At the r2SCAN meta-GGA level, L21 Ir₂MnGa shows a ΔHf of -0.50 eV per atom.

At the r2SCAN meta-GGA level, Fe₂Sb (P3̄m1, trigonal) shows a ΔHf of 0.09 eV per atom.

At the r2SCAN+rVV10 level, CsBa₆HfRu₄O₁₈ (R3m, rhombohedral) shows a ΔHf of -2.37 eV per atom.

According to r2SCAN meta-GGA, Cu₂Ir₁₃O₃₀ (Pm, monoclinic) has a ΔHf of -0.87 eV per atom.

According to HSE06 hybrid DFT, ZnGeTeO₆ (P312, trigonal) has a ΔHf of -1.31 eV per atom.

According to r2SCAN+rVV10, NaZr₄Ga₂N₂ (P3m1, trigonal) has a ΔHf of -1.11 eV per atom.

At the r2SCAN meta-GGA level, Zr₃₆ReAl₁₇C₁₈ (P6̄m2, hexagonal) shows a ΔHf of -0.71 eV per atom.

According to r2SCAN meta-GGA, TiSi₅N₈ (P6̄, hexagonal) has a ΔHf of -1.29 eV per atom.

At the r2SCAN meta-GGA level, ReB (Pnma, orthorhombic) shows a ΔHf of -0.12 eV per atom.

According to HSE06 hybrid DFT, ScGa₃O₆ (P1̄, triclinic) has a ΔHf of -2.39 eV per atom.

At the r2SCAN+rVV10 level, Sb₂TeS₂ (R3m, rhombohedral) shows a ΔHf of -0.21 eV per atom.

At the r2SCAN meta-GGA level, Ni4Cu20Be22PbSn (P4mm) shows a ΔHf of -0.14 eV per atom.